Simulation summary

| Compound | Symmetry | Case | Functional | Remark | Energy of formation [eV/atom] |
|---|---|---|---|---|---|
| Mg2Pd3O8 | P63mc | - | DFT-r2SCAN | doubtful: it includes the strain energy of another functional's geometry | -1.3 |
| AlIn2B3N6 | Cm | - | DFT-PBE | doubtful: it includes the strain energy of another functional's geometry | -0.4 |
| WGeSi | Cm | - | MACE-MPA-0 (machine-learned potential) | - | -0.1 |
| Cu4Zn2HfTiSe8 | C2 | - | PET-MAD-S 1.6 (machine-learned potential) | - | -0.7 |
| ordered Sn0.5Si0.5HfO4 | Imm2 | - | DFT-r2SCAN | - | -2.9 |
| B3N2P | P3m1 | - | DFT-PBEsol | - | -0.6 |
| Li3Cl2I | I4/mmm | - | MACE-MPA-0 (machine-learned potential) | - | -1.7 |
| In5P3Sb2 | Cm | - | DFT-PBEsol | - | -0.1 |
| rock-salt GeC | Fm-3m | - | DFT-r2SCAN | doubtful: it includes the strain energy of another functional's geometry | 1.2 |
| Mg3ICl5 | P31m | 2D sheet, 1 layer thick | rev-vdW-DF2 | - | -1.9 |
| Mn2AlSb | P21 | - | DFT-PBE | - | 0.0 |
| CdMg2O3 | Cm | - | RPBE | - | -2.0 |
| RuNiSi4 | R-3m | - | DFT-PBEsol | - | -0.4 |
| MgZrNi2In | Cmmm | - | DFT (LDA) | doubtful: it includes the strain energy of another functional's geometry | -0.3 |
| GeHf3Si2N8 | Pm | - | DFT-PBEsol | doubtful | -1.1 |
| RuRhAl2 | P4/mmm | - | DFT-PBEsol | - | -0.9 |
| ScNbInC | P63mc | - | DFT-r2SCAN | doubtful: it includes the strain energy of another functional's geometry | -0.7 |
| ordered TiNiGe0.5Si0.5 | P21/m | - | DFT-PBE | - | -0.8 |
| SnSi2CGe2 | Cm | - | DFT-PBE | - | 0.3 |
| SnSSe | P3m1 | 2D sheet, 1 layer thick | PET-OMat-S (machine-learned potential) | doubtful: it includes the strain energy of another functional's geometry | -0.3 |
| Hf2NiPtGe2 | P-4m2 | - | DFT-PBEsol | - | -0.9 |
| SnGeBi4Te8 | C2/m | - | PET-OMAD-S (machine-learned potential) | doubtful: it includes the strain energy of another functional's geometry | -0.2 |
| ZrCuSiP | P4/nmm | - | DFT-PBEsol | - | -0.8 |
| Ti2HfCN2 | I4/mmm | - | DFT-PBE | - | -1.4 |